Crystal & Case & Theory & Remark & Stable charge state q at E$_F$ = E$_V$ (Si$_{0.5}$Ge$_{0.5}$) [e] & Equilibrium charge state with E$_F$ at the conduction band edge of Si$_{0.5}$Ge$_{0.5}$ [e] \\
\hline
vacant Ge site near the interface between a pseudomorphic Si$_{0.5}$Ge$_{0.5}$ layer and its Si(001) substrate & 2.1 Å into Si$_{0.5}$Ge$_{0.5}$ from interface 1, local environment 2 Ge + 2 Si & r2SCAN & one site in one model; shallow levels aren't counted & 0.00 & -2 \\